a-Ga-Zn-O (cation ratio Ga:Zn = 2:1), 48 Ga atoms, defect-free, quenched sample 6 / r2SCAN meta-GGA (remark: such values missed their lab check; a learned potential made the glass) / mean absolute ⁷¹Ga quadrupolar coupling constant C_Q over all sites 16.4 MHz / mean absolute ⁷¹Ga quadrupolar coupling constant C_Q over the 39 sites coordinated by 4 O atoms 17.0 MHz / mean absolute ⁷¹Ga quadrupolar coupling constant C_Q over the 8 sites coordinated by 5 O atoms 12.8 MHz
tetragonal Ru2Al3 (I4/mmm), Ag diffusing by the vacancy mechanism, on Ru's site, paired with a vacancy of Ru / r2SCAN meta-GGA (remark: this method missed its lab check; an upper bound) / E_a for diffusion at constant c_v 3.14 eV
a-SiO2/a-InGaZnO4 stack (model 2), O atom (bonded to 1 N at 1.50 Å and 2 Si at 1.71 to 1.77 Å; bonded to the added N; 1.4 Å into the amorphous SiO2 from the interface) at an O vacancy with added N (charge +1; 1.6 Å into the amorphous SiO2 from the interface) in a stack / HSE06 hybrid DFT (remark: one small model of the interface) / q_IAO(O) in the ground state -0.54 e
amorphous indium gallium zinc oxide with an atomic ratio of In:Ga:Zn = 1:4:1, Ga atom (with a share of the trapped electrons; neighbours O at 1.86, 1.90 and 1.98 Å; nearest metal Ga at 2.37 Å; 1.72 Å from the defect) at an O vacancy holding one H (charge -1; as H on metal; the missing O was bonded to 3 Ga; nearest metals Ga at 1.7 Å, Ga at 1.7 Å, Ga at 1.7 Å, Ga at 3.5 Å and Ga at 3.7 Å) / HSE06 on r²SCAN geometries (remark: such values missed their lab check; a learned potential made the glass; metals trap two of the electrons, and in HSE06 such forms are almost never as stable as charge +1; the sign means little, as η is near 1) / gallium-71 quadrupolar coupling C_Q -32.1 MHz / asymmetry parameter η of the electric field gradient tensor 0.90
β-Si3N4(0001) with 6.0 NH2 and 6.0 NH per nm², band of the Si-C stretch of CH2 bonded to C and Si (2 modes per cell) at the reacting site after the step N-H* + Si(nPr)Cl3 → N-Si(nPr)Cl2* + HCl, 1.5 nm² cell / DFT (PBEsol) (remark: not checked against measurements; the product may have lower forms) / infrared intensity per cell for polarization perpendicular to the surface 3.6 km/mol
surface reaction N2O(ads) → N2(ads) + O(ads) on Cp-covered Rh(111) (1.9 Cp nm⁻²), 1.57 nm² cell / RPBE//rev-vdW-DF2 (remark: the clean surface's cell may differ in width) / transition-state energy relative to that on the clean surface, both referenced to the gas phase -0.18 eV
HfF4(-111), reaction Hf(Me2amd)* + F* + H(Me2amd)(g) → Hf(Me2amd)2* + HF(g) (Me2amd = N,N'-dimethylacetamidinate) at a top Hf atom (originally bonded to 6 F), 1.78 nm² cell / ωB97M-V//r²SCAN+rVV10 (remark: not checked against measurements) / reaction energy of ligand uptake -0.11 eV
tetragonal PbTiO3 (P4mm), Se on O's site, on the 1b site with 1 Ti neighbours at a mean 1.76 Å, in the growth that favours it most, with chemical potentials relative to the elements of -0.06 eV for Se and -1.41 eV for O / r²SCAN with HSE06 band edges (remark: an unsure finite-size correction; not checked against measurements) / E_f(q = +6, E_F = E_VBM) -0.62 eV / E_f(q = +5, E_F = E_VBM) 0.21 eV
monoclinic ZrO2 (P21/c), Ti on Zr's site next to interstitial O, charge +1, spin 1/2, about C1 symmetry, nucleus: Zr with 8 O at 2.05 to 2.78 Å, 2.78 Å from the atom with the most spin / PBEsol on HSE06 geometries (remark: the isotropic part lacks core polarization) / ⁹¹Zr dipolar hyperfine term T (A∥ = a_iso + 2T) -2.33 MHz
organosilicate glass (SiCOH) with one methyl group to each Si (modelled as Si22C22O33H66), reaction Si-O + CH3OH → Si-OCH3 + H-O of one molecule with one Si-O bond, at one 1.63 Å bond picked as typical, with the attacked Si bonded to 3 O and 1 C, and the leaving O to 2 Si at an angle of 148° to the bond, in the product / r²SCAN+rVV10 (remark: the glass is a bond-switching model) / Bader charge on the attacked Si atom 3.14 e / Bader effective charge of the departing O atom -1.50 e / Bader charge q of the O from the incoming molecule -1.39 e / Bader charge on the transferred H atom 0.67 e
amorphous Al2O3 with 7.2 OH groups/nm², surface Al atom (bonded to 4 O; 3.0 Å below the adsorbate-free surface's top heavy atom) beside reacted Mo(NtBu)2(NMe2)2 (turned into C12H31MoN4 (with H from the slab, on O)), coverage 0.45 per nm² / r²SCAN ΔSCF on r²SCAN+rVV10 geometries (remark: its lab check passed, but had no case like this; one small patch, and a learned potential made the glass; the surface is metastable, as it has a lower form; other products may be lower) / Al 2p3/2 CLS relative to the substrate component 0.14 eV / Al 2p3/2 initial-state shift vs. the substrate line 0.03 eV / Al 2p3/2 XPS shift due to final-state effects, measured from the substrate's own peak 0.11 eV
4H-SiC(0001) with 1 ML OH (one per top Si), reaction O-H* + Si2Cl6 → O-Si(SiCl3)Cl2* + HCl (first ligand exchange; SiCl3 = trichlorosilyl), 0.98 nm² cell / r²SCAN+rVV10 (remark: not checked against measurements; on the hexagonally stacked one of this polytype's two terraces) / reactant adsorption energy (negative if bound) -0.53 eV / ΔE_rxn (separated reactants → separated products) -0.16 eV / energy of the separated products relative to the separated reactants for the best site identified -0.29 eV / E(adsorbed products before desorption) − E(separated reactants) -0.41 eV / volatile by-product desorption energy 0.25 eV
GaN:In (16.7 cat%), layered hexagonal structure with the layers fixed flat, clamped to the wurtzite phase's (0001) plane at 0% biaxial strain, one quasi-random Ga40In8N48 cell / r²SCAN+rVV10 / mean net Bader charge of Ga 1.68 e / mean net Bader charge of In 1.65 e / mean net Bader charge of N -1.68 e
wurtzite GaN (P63mc), W on Ga's site, charge +2, spin 1/2, about Cs symmetry, nucleus: N with 1 W at 1.94 Å and 3 Ga at 2.03 Å, 1.94 Å from the atom with the most spin / DD-PBE0 on HSE06 geometries / ¹⁴N Fermi contact hyperfine constant -2.64 MHz / ¹⁴N dipolar HFCC A_dip (A∥ = A_iso + 2A_dip) 2.61 MHz / ¹⁴N quadrupole coupling constant e²qQ/h 0.71 MHz / integrated spin magnetization in the atom's Voronoi volume 0.053 electrons
protolytic elimination of HCl from WO(CH3O)2Cl2 + CH3OH to form WO(CH3O)3Cl in the gas phase / PW6B95-D3(BJ)//ωB97X-D3(BJ) (remark: the same calculation in ωB97M-V missed its lab check on activation energies; the saddle lies below the separated products) / activation enthalpy at 298 K relative to the separated reactants on the singlet surface -6.1 kJ/mol
the aqueous cleavage of the Si-Ge bond of SiH2(OH)-GeH3 (a cluster model of SiGe) by acid hydrolysis with H3O⁺, 3 further explicit waters, etchant at 1 mol/L, direct path with no adduct / DLPNO-CCSD(T)/CBS//B3LYP-D4 plus ωB97M-V/SMD solvation (remark: this method missed its lab check; the change with temperature is unreliable; probably too high, as the hydronium must stay beside the bond; ωB97M-V's barriers for Ge and SiGe are far above those from measured etch rates) / log10 of the Eyring rate constant per bond (s⁻¹) at 80 °C and 1 M etchant -9.5 / log10 of the Eyring rate constant per bond (s⁻¹) at 160 °C and 1 M etchant -7.2